DFT results

compound	symmetry	theory	remark	alloy formation enthalpy from the P1 parent compounds HgI$_{2}$Cl and HgI$_{2}$Br [meV atom⁻¹]
Hg2I4BrCl	P1	LDA	doubtful: it includes the strain energy of another functional's geometry	1.068